DFT results

| formula | space group | case | method | remark | result |
|---|---|---|---|---|---|
| LaPd2SbP | P4/nmm | (100) face, 8.9 Å thick layer | r2SCAN+SOC | - | density of states within about 0.2 eV of the Fermi level 0.489 states/eV per atom |
| SrSnTeO6 | P312 | (11-20) face, 5.3 Å thick layer | DFT (PBEsol) | - | ionization energy 6.26 eV |
| W3Mo3Cr2N8 | P3m1 | antimony dopant on a molybdenum site (site 3 of 3), 11.1% Sb doping | DFT (PBEsol) | doubtful | lattice constant a 2.797 Å; lattice constant c 23.48 Å; change in volume per atom 5.423 % |
| Ca4AgCuN2 | Amm2 | (010) face, 7.0 Å thick layer | optB88-vdW | - | calculated band gap 0.00 eV |
| TiCoAl2 | - | (11-20) surface slab, slab thickness of about 8 Å, indexed in the ordered cell, Al atoms nearest the surface replaced with Ga | DFT (r2SCAN) | doubtful: the run may have ended in a false, metastable or unconverged electronic or spin state | density of states within about 0.2 eV of the Fermi level 0.684 states/eV per atom; spin polarisation near the Fermi level -5.14 %; largest spin moment on one atom 1.661 μB |
| La12AgAl3 | P4/mmm | neutral La vacancy (site 2 of 5), 32-atom cell, from the pure elements | DFT (PBEsol) | doubtful: the cell's symmetry or starting geometry may have kept it from a lower structure | formation energy 1.38 eV |
| Sc6RuBi2 | P-62m | neutral ruthenium-on-bismuth antisite, 27 atoms per supercell, pure elements as reference | DFT (LDA) | doubtful: it includes the strain energy of another functional's geometry | formation energy 1.78 eV |
| RaTe | - | (110) film, about 13 Å thick | DFT (PBEsol) | - | electron affinity 2.52 eV |
| In2BiTe | Cmcm | (001) face, 6.1 Å thick layer | DFT (PBEsol) | - | work function 4.53 eV |
| Co3GaAl2 | P4/mmm | (110) face, 6.0 Å thick layer | DFT (PBEsol) | - | calculated band gap 0.00 eV |
| Co2Ni | I41/amd | - | hybrid DFT (HSE06) | doubtful: it includes the strain energy of another functional's geometry | formation energy -0.04 eV/atom |
| Co2PtNi3Al6 | P2/m | (100) face, 18.3 Å thick layer | DFT (PBEsol) | - | surface energy 1.93 J/m2 |